TaCu2In in Fm-3m, +1% biaxial strain in the (110) plane; r²SCAN; density of states within about 0.2 eV of the Fermi level 0.438 states/eV per atom; mean Fermi velocity 3.984 10⁵ m/s; energy relative to the unstrained cell 2.101 meV/atom; mean in-plane stress, positive in tension 2.256 GPa
Ti₃Ir₂ZnGaAl₂ in Amm2, no. 38; HSE06; density of states within about 0.2 eV of the Fermi level 0.576 states/eV per atom
Sc₃Ni₂Hg in P4/mmm, no. 123, fixed Sc₃Ni₂Zn cell; PBEsol; density of states within about 0.2 eV of the Fermi level 0.725 states/eV per atom
BaEu₄Na in P4/mmm, no. 123; r²SCAN; density of states within about 0.2 eV of the Fermi level 1.289 states/eV per atom; spin polarisation near the Fermi level 49.55 %; shear modulus (Hill average) 7.02 GPa; Young's modulus (Hill average) 17.49 GPa; elastic constant C11 26.47 GPa; elastic constant C12 -1.35 GPa
MgYSiGe₂ in P3m1, no. 156; r2SCAN+SOC; density of states within about 0.2 eV of the Fermi level 0.288 states/eV per atom
LiZnSn in F4̄3m, no. 216; HSE06; density of states within about 0.2 eV of the Fermi level 0.328 states/eV per atom; mean Fermi velocity 12.86 10⁵ m/s; shear modulus (Hill average) 9.49 GPa; Young's modulus (Hill average) 26.36 GPa; elastic constant C11 49.52 GPa; elastic constant C12 34.27 GPa
W5NbAl2 in P-4m2; HSE06; density of states within about 0.2 eV of the Fermi level 0.229 states/eV per atom
Sn2SSeTe2 in P3m1; optB88-vdW; density of states within about 0.2 eV of the Fermi level 0.330 states/eV per atom; shear modulus (Hill average) 10.67 GPa; Young's modulus (Hill average) 28.55 GPa; elastic constant C11 67.70 GPa; elastic constant C12 23.04 GPa; elastic constant C13 24.37 GPa
Pt2Si in P4/nmm; r²SCAN (remark: doubtful: the average over energy may be far from the value at the Fermi level itself, and can even change the other way); density of states within about 0.2 eV of the Fermi level 0.212 states/eV per atom
NiCuAl₂ in I4̄m2, no. 119; HSE06; density of states within about 0.2 eV of the Fermi level 0.263 states/eV per atom; mean Fermi velocity 8.839 10⁵ m/s; elastic constant C11 166.0 GPa; elastic constant C12 171.9 GPa; elastic constant C13 94.49 GPa; elastic constant C33 225.0 GPa
Pd2In3 in P-3m1, -1.2% uniaxial strain along [0001]; TM; density of states within about 0.2 eV of the Fermi level 0.297 states/eV per atom; energy relative to the unstrained cell 1.787 meV/atom; uniaxial stress, positive in tension -1.774 GPa
Ta2VCo2Mo in C2/m; r2SCAN+rVV10; density of states within about 0.2 eV of the Fermi level 1.171 states/eV per atom
NiSiP in F4̄3m, no. 216; PBEsol; density of states within about 0.2 eV of the Fermi level 0.582 states/eV per atom; mean Fermi velocity 5.328 10⁵ m/s
SrZrAu2 in P4/mmm; PBEsol; density of states within about 0.2 eV of the Fermi level 0.930 states/eV per atom; mean Fermi velocity 3.297 10⁵ m/s; shear modulus (Hill average) 26.03 GPa; Young's modulus (Hill average) 70.42 GPa; elastic constant C11 97.89 GPa; elastic constant C12 77.31 GPa
Ta₂AsP in Imm2, no. 44; HSE06; density of states within about 0.2 eV of the Fermi level 0.083 states/eV per atom
Sc₂NiAs in Amm2, no. 38, -3% biaxial strain parallel to (001); r²SCAN; density of states within about 0.2 eV of the Fermi level 0.528 states/eV per atom; mean Fermi velocity 3.122 10⁵ m/s; energy relative to the unstrained cell 22.61 meV/atom; mean in-plane stress, positive in tension -7.173 GPa
HfNi₂B₂ in I4/mmm, no. 139; rMS-RPBEl; density of states within about 0.2 eV of the Fermi level 0.519 states/eV per atom
ZnMgS₂ in P4/mmm, no. 123; WC; density of states within about 0.2 eV of the Fermi level 0.179 states/eV per atom; mean Fermi velocity 2.558 10⁵ m/s
LaPd₂Al₃ in P6/mmm, no. 191; HSEsol; density of states within about 0.2 eV of the Fermi level 0.286 states/eV per atom
SrTi₂N₃ in Immm, no. 71; TM; density of states within about 0.2 eV of the Fermi level 0.349 states/eV per atom
Y₂GeS in R3̄m, no. 166; LDA; density of states within about 0.2 eV of the Fermi level 0.300 states/eV per atom; mean Fermi velocity 4.407 10⁵ m/s
Ti4SnN2O in P-6m2; HSE12s; density of states within about 0.2 eV of the Fermi level 0.441 states/eV per atom
ScAl₂ in P6/mmm, no. 191; AM05; density of states within about 0.2 eV of the Fermi level 0.388 states/eV per atom; mean Fermi velocity 5.396 10⁵ m/s
NbWSSe₃ in P3m1, no. 156, -1.6% biaxial strain parallel to (0001); GFN1-xTB (tight binding) (remark: doubtful: it relaxed to a cell whose proportions differ from the given one's by over 8%); density of states within about 0.2 eV of the Fermi level 0.799 states/eV per atom; energy relative to the unstrained cell 4.731 meV/atom; mean in-plane stress, positive in tension -2.696 GPa
SrMgMnPt₂ in I4̄m2, no. 119; r2SCAN+rVV10 (remark: not the ground state); density of states within about 0.2 eV of the Fermi level 0.358 states/eV per atom; spin polarisation near the Fermi level -22.02 %; largest spin moment on one atom 4.131 μB
Y₃GeTe₂ in P3̄m1, no. 164; r2SCAN+SOC; density of states within about 0.2 eV of the Fermi level 0.332 states/eV per atom
Ca₂NbO₄ in I4/mmm, no. 139; HSE06; density of states within about 0.2 eV of the Fermi level 0.273 states/eV per atom; shear modulus (Hill average) 52.58 GPa; Young's modulus (Hill average) 141.1 GPa; elastic constant C11 275.8 GPa; elastic constant C12 37.89 GPa; elastic constant C13 116.3 GPa
TaV₂ in I4/mmm, no. 139; PBEsol; density of states within about 0.2 eV of the Fermi level 1.431 states/eV per atom; mean Fermi velocity 3.603 10⁵ m/s; Drude plasma energy (mean over directions) 6.251 eV; Drude plasma energy (in the basal plane) 6.781 eV; Drude plasma energy (along c) 5.027 eV; resistivity times mean free path, ρλ (mean over directions) 5.307 10⁻¹⁶ Ω m²
V₃W₂Al in P4/mmm, no. 123; BEEF-vdW; density of states within about 0.2 eV of the Fermi level 0.789 states/eV per atom
Ti₂ZnN MAX phase, +2.4% strain along the [11̄00] axis, no transverse cell relaxation; r2SCAN+rVV10; density of states within about 0.2 eV of the Fermi level 0.460 states/eV per atom; energy relative to the unstrained cell 6.969 meV/atom; uniaxial stress, positive in tension 7.308 GPa
Nb₄AsP₃ in Pmm2, no. 25, -3% biaxial strain parallel to (001); LDA; density of states within about 0.2 eV of the Fermi level 0.219 states/eV per atom
Hf₃TaC₂N₂ in P4/mmm, no. 123; HSE06; density of states within about 0.2 eV of the Fermi level 0.236 states/eV per atom